Computed values

β-Si3N4(0001) with 6.0 NH2 and 6.0 NH per nm², band of the symmetric C-H stretch of CH3 bonded to Si (2 modes per cell) at the reacting site after the step N-H* + SiMe2(NMe2)2 → N-SiMe2(NMe2)* + HNMe2, 1.5 nm² cell by r2SCAN+rVV10 (remark: such values missed their lab check in r2SCAN+rVV10; the product may have lower forms) -> ν̃_harm of the band's lowest-wavenumber component 2997 cm-1, harmonic frequency ω of the band's highest-frequency mode 3001 cm-1
hydroxylated α-Al<sub>2</sub>O<sub>3</sub>(0001) with a bridging OH density of 15.3 nm⁻², band of the bend of OH bonded to two Al and Hf (the higher in wavenumber of 2 such; 2 modes per cell) at the reacting site before the step O-HfCl3* + H2O → O-HfCl2(OH)* + HCl (earlier: HfCl4 binds at O-H and loses Cl as HCl), 1.4 nm² supercell by r2SCAN+rVV10 (remark: such values missed their lab check in r2SCAN+rVV10) -> ν̃_harm of the band's lowest-wavenumber component 1092 cm-1, harmonic frequency ω of the band's highest-frequency mode 1104 cm-1
hydroxylated wurtzite ZnO(0001), with 5.6 bridging OH per nm², band of the rock of CH3 bonded to Si (mixed with the antisymmetric Si-C stretch of CH3 bonded to Si; the 3rd highest in wavenumber of 3 such; 2 modes per cell) at the reacting site after the step O-H* + SiMe3(NMe2) → O-SiMe3* + HNMe2, 1.1 nm² cell by r2SCAN+rVV10 (remark: such values missed their lab check in r2SCAN+rVV10; the slab has an unscreened polarization field; the product may have lower forms) -> ν̃_harm of the band's lowest-wavenumber component 653 cm-1, harmonic frequency ω of the band's highest-frequency mode 661 cm-1
clean 2×1-reconstructed Si(001) surface, band of the bend of SiH bonded to three Si (2 modes per cell) at the reacting site after the step SiH3Cl(g) → SiH2Cl* + H* (at the two atoms of one dimer (bare Si and bare Si)), 2.4 nm² supercell by r2SCAN+rVV10 (remark: the product may have lower forms) -> ν̃_harm of the band's lowest-wavenumber component 612 cm-1, harmonic frequency ω of the band's highest-frequency mode 617 cm-1
Ge(100)-(2×1):H,OH (one of each per dimer, OH at the same end of every dimer in a row), band of the O-H stretch of OH bonded to Ge (4 modes per cell), 1.3 nm² supercell by r2SCAN+rVV10 -> ν̃_harm of the band's lowest-wavenumber component 3754 cm-1, harmonic frequency ω of the band's highest-frequency mode 3763 cm-1
clean AlAs(110), band of the antisymmetric C-H stretch of CH3 bonded to C (6 modes per cell) at the reacting site after the step AsH2C(CH3)3(g) → AsHC(CH3)3* + H* (at two bonded surface atoms (bare Al and bare As)), 1.4 nm² supercell by r2SCAN+rVV10 (remark: the product may have lower forms) -> ν̃_harm of the band's lowest-wavenumber component 3036 cm-1, harmonic frequency ω of the band's highest-frequency mode 3090 cm-1, harmonic vibrational wavenumber for light polarised along the surface normal 3053 cm-1, infrared absorption wavenumber (harmonic approx., in-plane field) 3071 cm-1
hydroxylated monoclinic ZrO2(-111), with 4.5 bridging OH per nm², band of the antisymmetric C-H stretch of CH3 bonded to Si (6 modes per cell) at the reacting site after the step O-H* + SiMe3(NMe2) → O-SiMe3* + HNMe2, 1.3 nm² cell by r2SCAN+rVV10 (remark: such values missed their lab check in r2SCAN+rVV10; the product may have lower forms) -> ν̃_harm of the band's lowest-wavenumber component 3075 cm-1, harmonic frequency ω of the band's highest-frequency mode 3104 cm-1
a-SiO<sub>2</sub> (4.1 OH/nm²), band of the rock of CH3 bonded to C (mixed with the N-C stretch of CH2 bonded to C and N; the 3rd highest in wavenumber of 4 such; 2 modes per cell) at the reacting site after the step O-H* + Hf(NEtMe)4 → O-Hf(NEtMe)3* + HNEtMe, 1.5 nm² supercell by r2SCAN+rVV10 (remark: such values missed their lab check in r2SCAN+rVV10; one small patch, and a learned potential made the glass; the product may have lower forms) -> ν̃_harm of the band's lowest-wavenumber component 875 cm-1, harmonic frequency ω of the band's highest-frequency mode 895 cm-1
adsorbate-free Ru(0001), band of the in-plane vibration of H bonded to three Ru (4 modes per cell) at the reacting site after the step H2 → H* + H* (H2 dissociates at a bond to H), 1.0 nm² supercell by r2SCAN+rVV10 (remark: such values missed their lab check in r2SCAN+rVV10; the product may have lower forms) -> ν̃_harm of the band's lowest-wavenumber component 796 cm-1, harmonic frequency ω of the band's highest-frequency mode 821 cm-1
amorphous Si2N2O with 1.7 NH2, 3.4 OH and 3.4 NH per nm², band of the Si-N stretch of NH2 bonded to Si (mixed with the motion of the slab's own bonds; antisymmetric Si-N stretch of NH bonded to two Si; 3 modes per cell), 1.2 nm² cell by r2SCAN+rVV10 (remark: such values missed their lab check in r2SCAN+rVV10; one small patch, and a learned potential made the glass) -> ν̃_harm of the band's lowest-wavenumber component 875 cm-1, harmonic frequency ω of the band's highest-frequency mode 909 cm-1, harmonic vibrational wavenumber for light polarised along the surface normal 900 cm-1, infrared absorption wavenumber (harmonic approx., in-plane field) 879 cm-1
bare Mo(110), band of the antisymmetric deformation of CH3 bonded to C (2 modes per cell) at the reacting site after the step EtSH → SEt* + H* (EtSH dissociates at a bond to H), 1.1 nm² cell by r2SCAN+rVV10 (remark: such values missed their lab check in r2SCAN+rVV10; the product may have lower forms) -> ν̃_harm of the band's lowest-wavenumber component 1468 cm-1, harmonic frequency ω of the band's highest-frequency mode 1478 cm-1
OH/H<sub>2</sub>O-terminated GaN(0001) (3:1 ratio, all surface Ga atoms capped), band of the Ga-O stretch of OH bonded to Ga (mixed with the torsion of OH bonded to Ga; motion of the slab's own bonds; 10 modes per cell), 1.0 nm² supercell by r2SCAN+rVV10 (remark: the slab has an unscreened polarization field) -> ν̃_harm of the band's lowest-wavenumber component 566 cm-1, harmonic frequency ω of the band's highest-frequency mode 633 cm-1, harmonic vibrational wavenumber for light polarised along the surface normal 627 cm-1, infrared absorption wavenumber (harmonic approx., in-plane field) 592 cm-1
4H-SiC(11-20) covered with hydrogen except at the reacting site, band of the Si-H stretch of SiH bonded to three C (mixed with the Si-H stretch of SiH3 bonded to C; the lower in wavenumber of 2 such; 2 modes per cell) at the reacting site after the step SiH4(g) → SiH3* + H* (at two bonded surface atoms (bare Si and bare C)), 1.1 nm² supercell by r2SCAN+rVV10 (remark: the product may have lower forms) -> ν̃_harm of the band's lowest-wavenumber component 2155 cm-1, harmonic frequency ω of the band's highest-frequency mode 2176 cm-1, harmonic vibrational wavenumber for light polarised along the surface normal 2156 cm-1, infrared absorption wavenumber (harmonic approx., in-plane field) 2161 cm-1
(2×1)-reconstructed Si<sub>0.5</sub>Ge<sub>0.5</sub>(100) surface with each dimer atom capped by a single Cl, band of the Si-Cl stretch of Cl bonded to Si (mixed with the motion of the slab's own bonds; 4 modes per cell), 1.2 nm² supercell by r2SCAN+rVV10 (remark: one random arrangement of the alloy) -> ν̃_harm of the band's lowest-wavenumber component 559 cm-1, harmonic frequency ω of the band's highest-frequency mode 575 cm-1, harmonic vibrational wavenumber for light polarised along the surface normal 575 cm-1, infrared absorption wavenumber (harmonic approx., in-plane field) 560 cm-1
HfO<sub>2</sub>(-111) (monoclinic, hydroxylated, terminal OH 2.3/nm², bridging OH 2.3/nm²), band of the bend of OH bonded to two Hf (the higher in wavenumber of 2 such; 2 modes per cell) at the reacting site before the step O-H* + MoO2Cl2 → O-MoO2Cl* + HCl, 1.3 nm² supercell by r2SCAN+rVV10 (remark: such values missed their lab check in r2SCAN+rVV10) -> ν̃_harm of the band's lowest-wavenumber component 1081 cm-1, harmonic frequency ω of the band's highest-frequency mode 1089 cm-1
(10-10) face of AlN whose topmost Al atoms each carry one NH<sub>2</sub> and whose topmost N atoms each carry one H, band of the scissor of NH2 bonded to Al (6 modes per cell), 0.9 nm² supercell by r2SCAN+rVV10 -> ν̃_harm of the band's lowest-wavenumber component 1560 cm-1, harmonic frequency ω of the band's highest-frequency mode 1593 cm-1
hydroxylated (010) β-Ga<sub>2</sub>O<sub>3</sub> (OH coverage: 5.8 nm⁻² terminal, 5.8 nm⁻² bridging), band of the O-H stretch of hydrogen-bonded OH bonded to Ga (2 modes per cell), 1.4 nm² supercell by r2SCAN+rVV10 (remark: such values missed their lab check in r2SCAN+rVV10; noisy force constants) -> ν̃_harm of the band's lowest-wavenumber component 3555 cm-1, harmonic frequency ω of the band's highest-frequency mode 3561 cm-1